Crystal, Functional, Remark, Result
HfS3(001) (P2_1/m)/SrO(100) (Fm-3m), r2SCAN+rVV10 with HSE06 band edges, -, valence band discontinuity ΔEv (positive if higher in HfS3) -0.86 eV; conduction band discontinuity ΔEc (positive if higher in HfS3) -3.70 eV
Ag(111) (Fm-3m) on top of BiGaO3(100) (Pcca), r2SCAN+rVV10 with HSE06 band edges, this method failed a lab check: a barrier's change between two metals on one substrate, Schottky barrier to the conduction band 0.69 eV; Schottky barrier to the valence band 2.25 eV